Simulation summary

Q: What does r2SCAN give for AcMnPtO$_{6}$ [P312]?
A: The total DOS at the Fermi energy calculated with SOC is 0.27 per eV per atom.

Task: estimate the r²SCAN+rVV10 result for ZnInSb [Pnma].
Answer: zinc electric field gradient (V$_{zz}$) 3.09 ×10²¹ V/m², quadrupole asymmetry parameter for zinc 0.08, Zn quadrupolar coupling constant C$_{Q}$ (absolute value) 9.10 MHz, highest Zn NQR frequency 2.73 MHz, indium electric field gradient (V$_{zz}$) -4.32 ×10²¹ V/m² and quadrupole asymmetry parameter for indium 0.64

Task: estimate the r2SCAN result for Sc$_{6}$PdP$_{2}$Se$_{3}$ [C2/m].
Answer: phosphorus electric field gradient (V$_{zz}$) 0.14 ×10²¹ V/m² and quadrupole asymmetry parameter for phosphorus 0.34

Task: estimate the r²SCAN+U+rVV10 result for CuFe2Cl8 [C2/m].
Answer: average Cu Bader charge 1.04 e, average Fe Bader charge 1.60 e and average Cl Bader charge -0.53 e

Task: estimate the r2SCAN result for Zn$_{2}$Ga$_{2}$O$_{5}$ [R3m].
Answer: band gap E$_{g}$ neglecting spin-orbit coupling (r2SCAN) 1.73 eV

Task: estimate the r2SCAN result for Pd5Bi2Se2 [C2/m].
Answer: PDOS(E$_{F}$) of palladium 4d orbitals per eV per atom of Pd 0.27, PDOS(E$_{F}$) of bismuth 6s orbitals per eV per atom of Bi 0.032, PDOS(E$_{F}$) of bismuth 6p orbitals per eV per atom of Bi 0.44 and PDOS(E$_{F}$) of selenium 4p orbitals per eV per atom of Se 0.43

Task: estimate the r²SCAN+rVV10 result for Na$_{4}$LiCe$_{3}$Se$_{8}$ [R$\bar{3}$m].
Answer: d(log moment)/d(log volume) 0.52 and bulk modulus 37.5 GPa

Q: What does r2SCAN give for La$_{2}$TaNbN$_{5}$ [Cmc2$_{1}$]?
A: The average La Bader charge is 1.84 e, the average Ta Bader charge is 2.33 e, the average Nb Bader charge is 2.26 e and the average N Bader charge is -1.65 e.

Task: estimate the r2SCAN result for NpO$_{2}$Cl$_{2}$ [Pnma].
Answer: volume per atom 21.4 Å3/atom

Q: What does r2SCAN give for Ba$_{3}$Ca$_{2}$Mg$_{7}$ [R$\bar{3}$m]?
A: The ρλ along the worst axis is 29.9 ×10⁻¹⁶ Ω m².

Task: estimate the r2SCAN result for La2Ni4BiAs3 [P-4m2].
Answer: unscreened Drude plasma energy 3.36 eV, smallest principal value of unscreened ħω_p 2.76 eV, lowest-energy plasmon 14.98 eV, absorptance averaged over the solar spectrum in the opaque limit 47 %, fraction of daylight transmitted by a 10-nm-thick film 29 % and hyperbolic bandwidth 0.00 eV

Task: estimate the r2SCAN result for Ba$_{2}$DyReO$_{6}$ [Fm$\bar{3}$m] (remark: With all its spins parallel, the crystal lies 9.5 meV per spin above this order in r2SCAN, which is far more than in the model. So its spins don't follow the model, and none of these values can be relied on).
Answer: average on-site plus induced spin moment μ$_{s}$ per Re 1.85 μB

Q: What does r²SCAN+U+rVV10 give for FeBr2 [C2/m]?
A: The conduction-band effective mass is 2.00 m_0.

Q: What does r2SCAN give for La$_{5}$O$_{4}$(TeO$_{3}$)$_{2}$I$_{3}$ [C2/m]?
A: The energy above the convex hull is 0.0 meV atom⁻¹, the cohesive energy is 5.55 eV per atom, the density ρ is 5.86 g/cm3 and the ΔH$_{f}$ (incl. SOC) is -2.726 eV per atom.

Task: estimate the HSE06 result for K$_{3}$NpTi$_{2}$Te$_{6}$ [C2/m].
Answer: calculated E$_{g}$ 0.86 eV

Task: estimate the r2SCAN result for Ta$_{2}$Ga$_{3}$Al [C2/m].
Answer: shortest Ga–Ga distance 2.48 Å and nearest-neighbour Ta–Al distance 2.74 Å

Q: What does r2SCAN give for ZrPt$_{9}$In$_{2}$ [P4/mmm]?
A: The density of states at the Fermi energy is 0.57 per eV per atom.

Task: estimate the r²SCAN shifted to the HSE06 gap result for Ba$_{2}$CrH$_{7}$ [C2/c].
Answer: threshold energy for direct absorption of 1 per micrometer 4.25 eV, calculated blueshift of the absorption onset from the bandgap 0.04 eV, threshold energy for direct absorption of 10 per micrometer 4.64 eV, direct absorption coefficient at 589 nm 0.00 per μm and ideal solar conversion efficiency of a 0.5 micron thick PV cell without phonon-assisted absorption 0.0 %

Q: What does r²SCAN+rVV10 give for KGe$_{2}$Te$_{4}$ [Cm]?
A: The formation enthalpy is -0.34 eV per atom.

Task: estimate the r2SCAN result for Ni5S8 [F-43m].
Answer: L* (CIELAB colour) 74, a* (CIELAB colour) 6, colour coordinate b* -1 and C* 6

Q: What does r2SCAN give for KCu$_{6}$P$_{2}$ [P4/mmm]?
A: The L* (CIELAB colour) is 69, the a* (CIELAB colour) is -2, the colour coordinate b* is -1 and the C* is 3.

Q: What does r2SCAN give for Pd$_{9}$Zn$_{2}$Bi [P4/mmm]?
A: The formation enthalpy is -0.29 eV per atom.

Task: estimate the r2SCAN result for La3ON2 [P-3m1].
Answer: average La Bader charge 1.72 e, average O Bader charge -1.46 e and average N Bader charge -1.84 e

Q: What does r2SCAN give for Ta$_{6}$PtIn [Pm$\bar{3}$]?
A: The Ta 5d orbital occupancy per atom is 4.0, the E$_{F}$-referenced center of mass of the occupied Ta 5d partial DOS is -2.30 eV, the Pt 5d orbital occupancy per atom is 8.7, the E$_{F}$-referenced center of mass of the occupied Pt 5d partial DOS is -4.52 eV, the In 5s orbital occupancy per atom is 1.0 and the E$_{F}$-referenced center of mass of the occupied In 5s partial DOS is -7.24 eV.

Q: What does r2SCAN give for KMnRuO6 [P312]?
A: The energy above the convex hull is 97 meV atom⁻¹, the cohesive energy is 4.44 eV per atom and the density ρ is 3.74 g/cm3.

Task: estimate the r²SCAN+rVV10 shifted to the HSE06 gap result for C6H10INO2 [P-1].
Answer: real part of the refractive index at 589 nm with the electric field 18° off the b axis 1.61, n(589 nm) at 40° from c 1.73 and n (λ = 589 nm, E at 50° to a) 1.86

Task: estimate the r2SCAN result for W$_{2}$MoB [Cmcm].
Answer: average W Bader charge 0.32 e, average Mo Bader charge 0.48 e and average B Bader charge -1.11 e

Q: What does r²SCAN shifted to the HSE06 gap give for AgV$_{2}$AsO$_{8}$ [P$\bar{3}$m1]?
A: The ordinary index n$_{o}$ at 589 nm (E ⊥ c) is 2.04 and the index of refraction along c at a wavelength of 589 nm is 2.14.

Q: What does r2SCAN give for AgGaGeS$_{4}$ [I$\bar{4}$]?
A: The K/μ is 2.14, the longitudinal wave speed c$_{L}$ is 4.07 km s⁻¹, the transverse sound velocity is 2.18 km s⁻¹, the average sound speed v$_{avg}$ is 2.44 km s⁻¹, the θ$_{Debye}$ is 256 K and the glass limit of κ$_{lat}$ is 0.58 W m⁻¹ K⁻¹.

Q: What does r²SCAN+U give for Pb$_{2}$NiNpO$_{8}$ [Cmmm]?
A: The m$_{e}$* along c is 1.1 m_0, the m$_{e}$*[100] is 1.5 m_0 and the electron effective mass along [010] is 3.8 m_0.

Task: estimate the r2SCAN result for LaIr$_{2}$GaSi [P4/nmm].
Answer: imaginary dielectric function ε$_{2}$ (interband only) at 3 eV 15 and imaginary dielectric function ε$_{2}$ (interband only) at 5 eV 8.0

Task: estimate the r²SCAN+rVV10 result for Ba$_{3}$Au$_{2}$P$_{4}$ [C2/m].
Answer: spectral reflectance R(λ) at 450 nm 35 %, spectral reflectance R(λ) at 550 nm 38 %, spectral reflectance R(λ) at 633 nm 37 % and spectral reflectance R(λ) at 650 nm 37 %